Relaxed structures from a DFT study of Ga on Al's site next to N on O's site in Al2O3 (R-3c)

They can include metastable forms, forms that only their symmetry keeps from distorting, and reference structures, such as a clean host or a free molecule. Many lattices were held, and may come from another functional. Learned potentials proposed many of the starting structures, and made any amorphous part.

A supercell with the defect (31 Al, 1 Ga, 1 N and 47 O atoms, charge +4, net moment 1 μB), relaxed in r2SCAN:
80
Lattice="4.7596 8.2438 0 9.5191 0 0 4.7596 -2.7479 -8.6642" pbc="T T T"
Al 9.53 -0.052 -8.413
Al 14.276 0.008 -8.405
Al 16.508 4.136 -8.314
Al 11.934 4.217 -8.292
O 12.751 2.73 -7.655
O 5.689 -1.381 -7.607
O 10.461 -1.402 -7.569
O 7.879 -0.1 -7.561
O 12.628 -0.127 -7.569
O 14.989 1.504 -7.603
O 8.026 2.804 -7.599
O 10.244 3.983 -7.615
O 14.924 4.008 -7.561
O 17.404 5.568 -7.613
O 12.637 5.665 -7.564
O 10.233 1.444 -7.535
Al 7.108 1.383 -6.755
Al 11.911 1.359 -6.744
Al 9.521 5.51 -6.749
Al 14.266 5.511 -6.746
Al 7.111 -1.372 -6.255
Al 14.259 2.725 -6.262
Al 11.917 -1.392 -6.247
Al 9.533 2.8 -6.188
O 8.53 1.476 -5.45
O 13.485 4.186 -5.463
O 8.783 -1.562 -5.368
O 4.038 -1.491 -5.422
O 6.434 0.112 -5.397
O 11.222 0.066 -5.368
O 13.353 1.371 -5.431
O 6.387 2.638 -5.439
O 11.158 2.606 -5.403
O 8.781 4.259 -5.418
O 10.966 5.484 -5.436
O 15.705 5.503 -5.364
Ga 9.467 0.07 -4.766
Al 4.769 0.005 -4.599
Al 7.138 4.103 -4.624
Al 11.846 4.101 -4.58
Al 14.203 5.27 -4.197
Al 7.13 1.383 -4.1
Al 11.939 1.393 -4.098
Al 9.508 5.504 -4.123
O 3.349 0.041 -3.265
O 7.911 2.849 -3.284
O 5.688 4.033 -3.297
O 10.447 4.154 -3.258
O 12.635 5.365 -3.269
O 10.225 6.984 -3.252
O 8.171 -0.046 -3.206
O 5.53 1.247 -3.224
O 10.301 1.237 -3.231
O 12.632 2.866 -3.24
O 7.833 5.412 -3.232
Al 11.852 6.838 -2.512
Al 4.748 2.715 -2.394
Al 9.559 2.821 -2.416
Al 7.447 6.949 -2.366
N 5.352 6.188 -2.202
Al 7.177 3.991 -2.025
Al 4.875 0.042 -1.908
Al 9.573 0.255 -1.904
Al 11.925 4.116 -1.919
O 13.862 6.683 -1.423
O 6.186 5.547 -1.287
O 6.553 -0.159 -1.089
O 1.699 -0.14 -1.125
O 4.066 1.469 -1.067
O 8.785 1.546 -1.056
O 6.23 2.745 -1.078
O 10.974 2.761 -1.091
O 4.038 3.994 -1.058
O 8.775 4.034 -1.117
O 11.261 5.656 -1.08
O 8.636 6.885 -1.04
Al 9.516 5.466 -0.251
Al 2.402 1.422 -0.237
Al 7.158 1.391 -0.211
Al 4.689 5.345 -0.027

A supercell with the defect (31 Al, 1 Ga, 1 N and 47 O atoms, charge +4, net moment 1 μB), relaxed in HSE06:
80
Lattice="4.7596 8.2438 0 9.5191 0 0 4.7596 -2.7479 -8.6642" pbc="T T T"
Al 9.53 -0.054 -8.415
Al 14.276 0.007 -8.404
Al 16.506 4.137 -8.312
Al 11.933 4.218 -8.285
O 12.749 2.73 -7.656
O 5.689 -1.382 -7.608
O 10.461 -1.403 -7.57
O 7.878 -0.101 -7.561
O 12.627 -0.127 -7.569
O 14.988 1.504 -7.604
O 8.024 2.805 -7.597
O 10.243 3.981 -7.612
O 14.923 4.008 -7.561
O 17.403 5.568 -7.611
O 12.636 5.666 -7.564
O 10.232 1.441 -7.533
Al 7.107 1.382 -6.756
Al 11.911 1.358 -6.745
Al 9.52 5.511 -6.749
Al 14.266 5.511 -6.746
Al 7.111 -1.373 -6.255
Al 14.259 2.724 -6.261
Al 11.917 -1.392 -6.245
Al 9.533 2.802 -6.181
O 13.484 4.186 -5.464
O 8.786 -1.561 -5.369
O 4.037 -1.491 -5.422
O 6.435 0.11 -5.396
O 11.217 0.065 -5.366
O 13.352 1.371 -5.431
O 8.532 1.473 -5.45
O 6.387 2.634 -5.441
O 11.159 2.607 -5.403
O 8.779 4.26 -5.416
O 10.965 5.484 -5.436
O 15.704 5.502 -5.364
Ga 9.465 0.069 -4.778
Al 4.769 0.006 -4.6
Al 7.134 4.1 -4.626
Al 11.845 4.102 -4.58
Al 14.204 5.264 -4.196
Al 7.131 1.382 -4.098
Al 11.938 1.394 -4.096
Al 9.507 5.504 -4.121
O 3.352 0.044 -3.267
O 7.914 2.848 -3.285
O 5.691 4.03 -3.299
O 10.448 4.156 -3.259
O 12.637 5.366 -3.269
O 10.224 6.985 -3.251
O 8.176 -0.049 -3.208
O 5.532 1.245 -3.224
O 10.3 1.239 -3.233
O 12.632 2.868 -3.24
O 7.832 5.414 -3.23
Al 11.853 6.838 -2.517
Al 4.75 2.716 -2.398
Al 9.56 2.824 -2.418
Al 7.46 6.952 -2.366
N 5.348 6.188 -2.182
Al 7.176 3.988 -2.029
Al 4.881 0.045 -1.905
Al 9.576 0.261 -1.906
Al 11.926 4.117 -1.918
O 13.872 6.679 -1.425
O 6.17 5.552 -1.297
O 6.556 -0.159 -1.088
O 1.703 -0.143 -1.129
O 4.066 1.469 -1.068
O 8.786 1.546 -1.055
O 6.231 2.745 -1.078
O 10.974 2.761 -1.091
O 4.037 3.993 -1.056
O 8.774 4.034 -1.118
O 11.262 5.657 -1.08
O 8.639 6.886 -1.038
Al 9.516 5.465 -0.253
Al 2.402 1.421 -0.239
Al 7.158 1.392 -0.212
Al 4.684 5.339 -0.018

A supercell with the defect (31 Al, 1 Ga, 1 N and 47 O atoms, charge +4, net moment 1 μB), relaxed in PBEsol:
80
Lattice="4.7596 8.2438 0 9.5191 0 0 4.7596 -2.7479 -8.6642" pbc="T T T"
Al 9.53 -0.054 -8.408
Al 14.275 0.009 -8.404
Al 16.511 4.137 -8.311
Al 11.935 4.216 -8.295
O 12.752 2.727 -7.657
O 5.69 -1.38 -7.608
O 10.464 -1.404 -7.567
O 7.879 -0.101 -7.558
O 12.627 -0.129 -7.568
O 14.989 1.506 -7.603
O 8.027 2.805 -7.593
O 10.242 3.982 -7.619
O 14.92 4.007 -7.563
O 17.406 5.57 -7.614
O 12.637 5.669 -7.563
O 10.232 1.442 -7.53
Al 7.107 1.383 -6.755
Al 9.524 5.51 -6.751
Al 11.911 1.358 -6.744
Al 14.267 5.51 -6.741
Al 7.113 -1.37 -6.251
Al 14.258 2.727 -6.259
Al 11.92 -1.393 -6.245
Al 9.535 2.799 -6.187
O 13.49 4.195 -5.462
O 8.785 -1.558 -5.362
O 4.04 -1.49 -5.421
O 6.436 0.113 -5.395
O 11.224 0.066 -5.362
O 13.352 1.371 -5.429
O 8.531 1.474 -5.447
O 6.388 2.636 -5.438
O 11.163 2.606 -5.405
O 8.784 4.262 -5.42
O 10.966 5.484 -5.436
O 15.707 5.506 -5.362
Ga 9.471 0.07 -4.774
Al 4.77 0.007 -4.599
Al 7.141 4.102 -4.627
Al 11.851 4.104 -4.582
Al 14.211 5.283 -4.18
Al 7.134 1.378 -4.094
Al 11.939 1.396 -4.096
Al 9.507 5.504 -4.119
O 3.35 0.046 -3.262
O 7.913 2.849 -3.287
O 5.691 4.026 -3.297
O 10.448 4.156 -3.257
O 12.63 5.365 -3.269
O 8.172 -0.044 -3.208
O 5.529 1.244 -3.222
O 10.3 1.237 -3.236
O 12.631 2.87 -3.24
O 7.828 5.408 -3.235
O 10.22 6.985 -3.248
Al 11.855 6.841 -2.514
Al 4.746 2.713 -2.394
Al 9.559 2.817 -2.42
Al 7.426 6.95 -2.375
N 5.356 6.183 -2.218
Al 7.179 3.991 -2.021
Al 4.869 0.036 -1.903
Al 9.573 0.249 -1.905
Al 11.922 4.117 -1.918
O 13.861 6.673 -1.44
O 6.182 5.542 -1.294
O 6.556 -0.16 -1.09
O 1.694 -0.14 -1.12
O 4.065 1.467 -1.065
O 8.782 1.549 -1.059
O 6.227 2.746 -1.075
O 10.972 2.76 -1.091
O 4.038 3.991 -1.058
O 8.777 4.032 -1.116
O 11.263 5.657 -1.078
O 8.626 6.884 -1.04
Al 9.518 5.468 -0.254
Al 2.4 1.421 -0.238
Al 7.156 1.391 -0.213
Al 4.689 5.346 -0.029

A supercell with the defect (31 Al, 1 Ga, 1 N and 47 O atoms, charge +4, net moment 1 μB), relaxed in RPBE:
80
Lattice="4.7596 8.2438 0 9.5191 0 0 4.7596 -2.7479 -8.6642" pbc="T T T"
Al 9.53 -0.054 -8.408
Al 14.276 0.009 -8.404
Al 16.512 4.137 -8.314
Al 11.934 4.214 -8.298
O 12.748 2.725 -7.659
O 5.686 -1.38 -7.608
O 10.46 -1.404 -7.566
O 7.882 -0.098 -7.557
O 12.63 -0.126 -7.569
O 14.993 1.502 -7.603
O 8.025 2.805 -7.597
O 10.244 3.986 -7.62
O 14.924 4.011 -7.564
O 17.41 5.566 -7.617
O 12.638 5.664 -7.565
O 10.235 1.439 -7.531
Al 7.108 1.384 -6.755
Al 9.525 5.51 -6.752
Al 11.913 1.357 -6.745
Al 14.266 5.509 -6.743
Al 7.112 -1.371 -6.252
Al 14.259 2.726 -6.261
Al 11.922 -1.396 -6.247
Al 9.536 2.801 -6.188
O 13.486 4.188 -5.463
O 8.779 -1.564 -5.362
O 4.04 -1.487 -5.423
O 6.434 0.109 -5.394
O 11.232 0.06 -5.361
O 13.359 1.372 -5.43
O 8.533 1.479 -5.447
O 6.385 2.64 -5.437
O 11.16 2.608 -5.405
O 8.781 4.259 -5.421
O 10.97 5.483 -5.437
O 15.71 5.509 -5.358
Ga 9.474 0.066 -4.774
Al 4.77 0.006 -4.599
Al 7.14 4.103 -4.627
Al 11.849 4.103 -4.582
Al 14.208 5.28 -4.184
Al 7.134 1.377 -4.093
Al 11.94 1.395 -4.096
Al 9.505 5.505 -4.119
O 3.344 0.044 -3.263
O 7.915 2.846 -3.285
O 5.686 4.027 -3.296
O 10.444 4.156 -3.258
O 12.631 5.369 -3.269
O 8.165 -0.042 -3.204
O 5.531 1.248 -3.222
O 10.304 1.24 -3.231
O 12.633 2.866 -3.24
O 7.827 5.413 -3.237
O 10.222 6.981 -3.249
Al 11.854 6.841 -2.513
Al 4.746 2.712 -2.392
Al 9.56 2.817 -2.42
Al 7.426 6.95 -2.373
N 5.355 6.192 -2.223
Al 7.18 3.992 -2.021
Al 4.869 0.035 -1.903
Al 9.572 0.25 -1.904
Al 11.922 4.117 -1.918
O 13.852 6.681 -1.43
O 6.191 5.545 -1.286
O 6.553 -0.157 -1.09
O 1.693 -0.134 -1.12
O 4.063 1.463 -1.065
O 8.78 1.545 -1.059
O 6.231 2.747 -1.074
O 10.977 2.761 -1.09
O 4.035 3.993 -1.058
O 8.775 4.037 -1.116
O 11.259 5.654 -1.078
O 8.631 6.884 -1.042
Al 9.519 5.468 -0.256
Al 2.401 1.421 -0.238
Al 7.156 1.391 -0.214
Al 4.69 5.346 -0.03
